DFT results

Within GGA-PBEsol, In6Al4P7NAs2 (space group Pm, No. 6) (remark: doubtful: the cell and its end members may not have kept one structure) is found to have a ΔH_mix relative to In3Al2N4As (R3m) and In3Al2P4As (R3m) of 60.95 meV/atom.